Gold incorporated on the indium sublattice (Au_In) in cubic InAl₃As₄ (P-43m, #215) (an ordered alloy) was studied in DFT-HSE06, where its distance from the Au atom to its nearest neighbour, As (charge -2) equals 2.53 Å and its displacement of the Au atom from the lattice site (charge -2) equals 0.02 Å.